* monoclinic arsenic selenide (space group P21/c), Ba_{As}, site 4e (3 × Se, mean bond length 2.42 Å): r2SCAN+rVV10 with HSE06 band edges (remark: this method missed its lab check) highest stable charge state 1 e, q_min (lowest stable charge state) -1 e
* rhombohedral BaTiO3 (space group R3m), Na on Ba's site: DD-RSH-CAM (remark: a further charge may be stable; this method missed its lab check) highest stable charge state 3 e, q_min (lowest stable charge state) -1 e
* alpha-TeO2 (space group P41212), Y on Te's site: HSE06 (remark: not checked against measurements) highest stable charge state 3 e, q_min (lowest stable charge state) -1 e
* α-molybdenum(VI) oxide (space group Pnma), Al_{i}: HSE06 (remark: a lower state may be missing; this method missed its lab check) highest stable charge state 3 e, q_min (lowest stable charge state) 0.00 e
* MgZnO2 (space group Pmc21), Cu on Mg's site, an ordered alloy: DD-RSH-CAM (remark: a further charge may be stable; this method missed its lab check) highest stable charge state 3 e, q_min (lowest stable charge state) 0.00 e
* monoclinic arsenic tritelluride, Ag_{i}: HSE06 (remark: a lower state may be missing; a further charge may be stable; this method missed its lab check) highest stable charge state 1 e, q_min (lowest stable charge state) 0.00 e
* hexagonal cadmium selenide, Re_{Cd}: HSE06 (remark: a charge may not be stable) highest stable charge state 3 e
* Mg3CdTe4 (space group P-43m), B_{Mg}, atomically ordered alloy: DD-RSH-CAM (remark: a further charge may be stable; this method missed its lab check) highest stable charge state 1 e, q_min (lowest stable charge state) -1 e
* Ga7AlAs8 (space group F-43m), Ag_{Ga}, ordered alloy, 24g Wyckoff site, 4-fold As coordination, average bond length 2.46 Å: r2SCAN with HSE06 band edges highest stable charge state 0.00 e, q_min (lowest stable charge state) -2 e
* zinc blende cadmium sulphide (space group F-43m), Be_{Cd}: DD-RSH-CAM (remark: a further charge may be stable) highest stable charge state 2 e, q_min (lowest stable charge state) 0.00 e
* zinc-blende CdTe (space group F-43m), N on Te's site: DD-RSH-CAM (remark: this method missed its lab check) highest stable charge state 0.00 e, q_min (lowest stable charge state) -1 e
* InAlP2 (space group P-4m2), Au_{i}: DD-RSH-CAM (remark: a lower state may be missing; this method missed its lab check) highest stable charge state 1 e, q_min (lowest stable charge state) -1 e
* 2H-molybdenum disulphide (space group P63/mmc), Cr_{i}: HSE06 (remark: a lower state may be missing; a further charge may be stable; this method missed its lab check) highest stable charge state 2 e, q_min (lowest stable charge state) 0.00 e
* GaAlSb2 (space group P-4m2), Ge_{Sb}, atomically ordered alloy: HSE06 (remark: not checked against measurements) highest stable charge state 0.00 e, q_min (lowest stable charge state) -1 e
* galena (PbS) (space group Fm-3m), B on Pb's site: DD-RSH-CAM (remark: this method missed its lab check) highest stable charge state 1 e, q_min (lowest stable charge state) 0.00 e
* hexagonal molybdenum ditelluride, Cr_{i}: HSE06 (remark: a lower state may be missing; this method missed its lab check) highest stable charge state 2 e, q_min (lowest stable charge state) -1 e
* Zn4SeS3 (space group P-43m), N_{S}, atomically ordered alloy: DD-RSH-CAM (remark: a charge may not be stable; this method missed its lab check) highest stable charge state 3 e
* tetragonal perovskite PTO, Mo_{i}: HSE06 (remark: a lower state may be missing; a further charge may be stable; this method missed its lab check) highest stable charge state 6 e, q_min (lowest stable charge state) 0.00 e
* Ga3AlP4 (space group P-43m), Ba on Al's site, an ordered alloy: r2SCAN with HSE06 band edges (remark: a further charge may be stable; this method missed its lab check) highest stable charge state 1 e, q_min (lowest stable charge state) -1 e
* ferroelectric LiNbO3 (space group R3c), Pt on Li's site: r2SCAN with HSE06 band edges (remark: the carriers may be the host's own; a charge may not be stable; a further charge may be stable) highest stable charge state 5 e
* In3AlAs4 (space group P-43m), Ir_{In}, atomically ordered alloy: HSE06 (remark: a charge may not be stable) highest stable charge state 2 e, q_min (lowest stable charge state) -1 e
* 2H-MoSe2 (space group P63/mmc), Bi on Mo's site: DD-RSH-CAM (remark: a charge may not be stable; this method missed its lab check) highest stable charge state 1 e, q_min (lowest stable charge state) -2 e
* Ta3N5 (tantalum(V) nitride) (space group Cmcm), Pt_{Ta}, 8f position, CN = 6 (N), average neighbour distance 2.09 Å: r2SCAN with HSE06 band edges (remark: a further charge may be stable) highest stable charge state 3 e
* Si2CN4 (space group Aea2), Y on C's site: DD-RSH-CAM (remark: a further charge may be stable; this method missed its lab check) highest stable charge state 3 e, q_min (lowest stable charge state) -1 e